First-principles data

Within r2SCAN meta-GGA, hexagonal NbMnGaC (space group P-6m2, no. 187) (remark: doubtful) is found to have a formation energy of -0.36 eV per atom. tetragonal CaFeSn (space group P4/nmm, no. 129) was studied in DFT (PBEsol), where its cell volume per atom equals 22.2 A^3/atom. Within r2SCAN+D3(BJ), triclinic C₃₄H₄₄ (space group P-1, no. 2) (3 GPa) (remark: doubtful) is found to have a hole effective mass (harmonic mean over directions) of 3.967 m0. orthorhombic PtPd₃ (space group Cmmm, no. 65) was studied in HSE06 hybrid DFT, where its cell volume per atom equals 14.9 A^3/atom. Within HSE06@PBE, tetragonal CaCN₂ (calcium cyanamide) (space group I-42d, no. 122) is found to have a calculated Eg (direct) of 4.799 eV. orthorhombic MgCd₃Te₄ (space group Pmm2, no. 25) was studied in HSE06 hybrid DFT, where its E − E(I-42m ordering) equals -0.138 meV atom⁻¹. Within rev-vdW-DF2, trigonal InGaSe₂ (space group P3m1, no. 156) (remark: doubtful: the gap is so narrow that the bands may be inverted) is found to have a CBM effective mass of 0.06 m0. Within r2SCAN meta-GGA, Ca3Sc2O7 (space group I4/mmm) (on the lattice of Ba3Sc2O7) is found to have a mean nearest-neighbour (NN) spacing of 2.249 Å and a mean radius of the first coordination shell around the calcium site of 2.897 Å. Within HSE06 hybrid DFT, cubic ScPtCuSn (space group F-43m, no. 216) (lattice parameters set to ScPtCuGa values) is found to have an electronic DOS in a window of about ±0.2 eV centered on the Fermi energy of 0.191 states/eV per atom and an avg. Fermi velocity vF of 5.449 10⁵ m/s. Within DFT-LDA, monoclinic Ta₂Nb₇ (space group C2/m, no. 12) is found to have an electronic DOS in a window of about ±0.2 eV centered on the Fermi energy of 1.470 states/eV per atom. Within evGW0@r2SCAN, tetragonal Ga₅H₉ (space group I4mm, no. 107) is found to have a calculated band gap of 4.92 eV. tetragonal YZr₂Co₃ (space group P4/mmm, no. 123) was studied in DFT (PBEsol) (remark: doubtful), where its net magnetic moment μ equals 0.22 μB/atom. orthorhombic Re₁₃Fe₃ (space group Amm2, no. 38) (lattice parameters set to Mn₁₃Fe₃ values) was studied in PBEsol+DMFT, where its largest persistent d-electron local moment in the paramagnet equals 0.201 Bohr magnetons, its largest instantaneous d-shell moment m_inst equals 1.667 Bohr magnetons and its quasiparticle mass renormalization equals 1.107. Within DFT (PBEsol), trigonal YSc₂S₃ (space group P-3m1, no. 164) (uniaxial strain ε = -3% along [11-20]) is found to have a calculated band gap of 0.00 eV. tetragonal Zr₄GaSi (space group I422, no. 97) (6 GPa) was studied in DFT (PBEsol), where its electronic DOS in a window of about ±0.2 eV centered on the Fermi energy equals 0.709 states/eV per atom. 2H-WS2 (space group P63/mmc) (+3.6% shear strain between [11-20] and [1-100]) was studied in rVV10 (remark: doubtful), where its CBM effective mass equals 0.57 m0. Within HISS, orthorhombic NbCoNi (space group Cmcm, no. 63) is found to have a Debye temperature from elastic constants of 465.3 K. tetragonal Hf₅MoCo₄ (space group P4/mmm, no. 123) was studied in r2SCAN meta-GGA, where its mass density equals 12.42 g/cm3, its mean nearest-neighbour (NN) spacing equals 2.758 Å, its lattice parameter a equals 3.196 Å, its cell parameter along the c axis equals 16.03 Å and its mean distance d_avg of the 8 nearest atoms from the Co site equals 2.759 Å. When ZnO (wurtzite, P63mc) is measured, the band gap is 3.2 eV. Within HISS+SOC, CsCl-type zinc oxide (remark: doubtful) is found to have a calculated band gap of 1.79 eV. orthorhombic AuRhGeS₄ (space group Imma, no. 74) (-2.25% (100) biaxial strain, out-of-plane dimension fixed) was studied in DFT (PBEsol), where its calculated band gap equals 0.47 eV. tetragonal NbRu₅NiAl₅ (space group I-4m2, no. 119) was studied in optB86b-vdW, where its formation energy equals -0.64 eV per atom. Within DFT (PBEsol), orthorhombic In₂AgSb (space group Amm2, no. 38) is found to have a cell volume per atom of 27.9 A^3/atom. trigonal Ba₂AlGaSn₂H₂ (space group P3m1, no. 156) was studied in MACE-MPA-0 (machine-learned potential), where its cell volume per atom equals 24.4 A^3/atom. orthorhombic C₅H₅BrClN (space group Pca2₁, no. 29) (1 GPa) was studied in DFT-LDA (remark: doubtful), where its hole effective mass (harmonic mean over directions) equals 3.509 m0. Within PET-OMAD-S (machine-learned potential), orthorhombic GaB₃P₂Sb₂ (space group Amm2, no. 38) (remark: without LO-TO splitting) is found to have a highest optical phonon frequency at Γ of 662 cm^-1. Ba2SnOS3 (space group Immm) was studied in r2SCAN meta-GGA, where its mass density equals 4.930 g/cm3, its mean nearest-neighbour (NN) spacing equals 2.581 Å, its lattice parameter a equals 4.220 Å, its unit cell dimension b equals 5.042 Å, its cell parameter along the c axis equals 16.00 Å and its mean distance d_avg of the 2 nearest atoms from the Sn site equals 2.110 Å. tetragonal BeCdPb₂As₄ (space group I-4, no. 82) (uniaxial strain ε = -2.4% along [110]) was studied in r2SCAN meta-GGA, where its electronic DOS in a window of about ±0.2 eV centered on the Fermi energy equals 0.056 states/eV per atom, its E_strain equals 3.788 meV atom⁻¹ and its tension-positive uniaxial stress equals -1.883 GPa. monoclinic CuSn₂Sb₃ (space group Cm, no. 8) (-0.5% biaxial strain parallel to (001)) was studied in r2SCAN meta-GGA, where its electronic DOS in a window of about ±0.4 eV centered on the Fermi energy equals 0.198 states/eV per atom, its E_strain equals 0.596 meV atom⁻¹ and its average in-plane stress (tensile positive) equals -0.526 GPa. Within r2SCAN+rVV10, trigonal HfTi₂Te₆ (space group P-31m, no. 162) is found to have a calculated band gap of 0.00 eV. Within DFT (PBEsol), tetragonal WNi₂ (space group I4/mmm, no. 139) is found to have an electronic DOS in a window of about ±0.2 eV centered on the Fermi energy of 0.602 states/eV per atom and an avg. Fermi velocity vF of 1.861 10⁵ m/s. Within HSE06@PBE, orthorhombic In₂AlP₃ (space group Imm2, no. 44) (lattice parameters set to In₂AlAs₃ values) is found to have a calculated band gap of 1.36 eV. Within r2SCAN meta-GGA, Fe3Pd5 (space group Cmmm) (spins ferromagnetic) is found to have a formation energy of -0.14 eV per atom.